Computed values

Compound	System	Functional	Remark	Core-level Al 2p3/2 binding-energy shift (relative to the substrate's own line) [eV]	Initial-state part of the Al 2p3/2 shift (relative to the substrate's own line) [eV]	Final-state (screening) part of the Al 2p3/2 shift (relative to the substrate's own line) [eV]
clean α-Al2O3(0001)	surface Al atom (bonded to 5 O; 1.6 Å below the adsorbate-free surface's top heavy atom) beside reacted WF6 (split into F4W (on Al and O) and 2 × F (on Al)), surface coverage 0.73 nm⁻²	r2SCAN ΔSCF on r2SCAN+rVV10 geometries	its lab check passed, but had no case like this; other products may be lower	0.85	0.76	0.09